[r²SCAN + T-matrix and Boltzmann transport] diamond-cubic Ge in Fd-3m, Pd on Ge's site, neutral, 1e20 defects/cm³ (remark: this method missed its lab check; the change in the bonds probably reaches beyond the atoms calculated; rough, as its electronic state depends on the k-points; rough, as an atom is too loosely held to be harmonic; rough, as its distortion may be an artifact of one k-point): lattice thermal conductivity at 300 K (with only the defect's mass change) = 56.0 W/(m K), lattice thermal conductivity at 300 K (with only the defect's force-constant change) = 19.1 W/(m K)
[HSE06 (partly with r²SCAN force constants) + T-matrix and Boltzmann transport] monoclinic hafnium oxide, point defect W_Hf, direction-averaged, q = +2, n_def = 1e20 cm⁻³, carrier-phonon scattering not included (remark: the same calculation in r2SCAN missed its lab check on dopants that give free carriers; the defect's scattering is probably a little low; the change in the bonds probably reaches beyond the atoms calculated; the host's anharmonic force constants fit less well than usual): lattice thermal conductivity at 300 K (free paths limited by boundaries to 20 nm) = 4.99 W/(m K), lattice thermal conductivity at 300 K (free paths limited by boundaries to 100 nm) = 7.67 W/(m K), lattice thermal conductivity at 300 K (free paths limited by boundaries to 1000 nm) = 10.7 W/(m K)
[r²SCAN + T-matrix and Boltzmann transport] corundum (alumina), point defect Nb_Al, defect conc. 1E20/cm3, q = -1, 3 unpaired e⁻, directional avg., excl. free-carrier scattering (remark: this method missed its lab check on dopants that give free carriers; the defect's scattering is probably a little low; leaves out scattering by the defect's spin or reorientation): lattice thermal conductivity at 300 K (with only the defect's force-constant change) = 32.4 W/(m K)
[r²SCAN + T-matrix and Boltzmann transport] 4H-silicon carbide, point defect N_i, 4H polytype, neutral, 1 unpaired electron, averaged over directions (remark: this method missed its lab check; leaves out scattering by the defect's spin or reorientation): lattice thermal conductivity at 300 K (1e17 defects/cm³) = 428 W/(m K), lattice thermal conductivity at 300 K (1e18 defects/cm³) = 422 W/(m K), lattice thermal conductivity at 300 K (1e19 defects/cm³) = 374 W/(m K), lattice thermal conductivity at 300 K (1e20 defects/cm³) = 235 W/(m K), lattice thermal conductivity at 300 K (1e21 defects/cm³) = 111 W/(m K)
[HSE06 (partly with r²SCAN force constants) + T-matrix and Boltzmann transport] gallium antimonide, point defect Mg_Ga, defect charge -1, carrier-phonon scattering not included (remark: the same calculation in r2SCAN missed its lab check on dopants that give free carriers; the defect's scattering is probably a little low): lattice thermal conductivity at 300 K (1e17 defects/cm³) = 40.8 W/(m K), lattice thermal conductivity at 300 K (1e18 defects/cm³) = 40.4 W/(m K), lattice thermal conductivity at 300 K (1e19 defects/cm³) = 37.5 W/(m K), lattice thermal conductivity at 300 K (1e20 defects/cm³) = 25.2 W/(m K), lattice thermal conductivity at 300 K (1e21 defects/cm³) = 10.4 W/(m K)
[PBEsol (partly with r²SCAN force constants) + T-matrix and Boltzmann transport] tetragonal rutile tin dioxide, point defect In_Sn, direction-averaged, q = -1, n_def = 1e20 cm⁻³, carrier-phonon scattering not included (remark: the same calculation in r2SCAN missed its lab check on dopants that give free carriers; the defect's scattering is probably a little low): lattice thermal conductivity at 300 K (with only the defect's force-constant change) = 35.9 W/(m K)
[r²SCAN + T-matrix and Boltzmann transport] magnesium oxide, point defect Se_O, electrically neutral, 1x10^20 defects/cc (remark: this method missed its lab check): lattice thermal conductivity at 300 K (with only the defect's mass change) = 44.7 W/(m K), lattice thermal conductivity at 300 K (with only the defect's force-constant change) = 38.7 W/(m K)
[HSE06 (partly with r²SCAN force constants) + T-matrix and Boltzmann transport] aluminum nitride, point defect Mo_i, defect charge q = 0, n_def = 1 × 10^20 cm^-3, orientation-averaged (remark: the same calculation in r2SCAN missed its lab check; from a small supercell, whose images affect the defect strongly): lattice thermal conductivity at 300 K (free paths limited by boundaries to 20 nm) = 24.3 W/(m K), lattice thermal conductivity at 300 K (free paths limited by boundaries to 100 nm) = 45.6 W/(m K), lattice thermal conductivity at 300 K (free paths limited by boundaries to 1000 nm) = 74.2 W/(m K)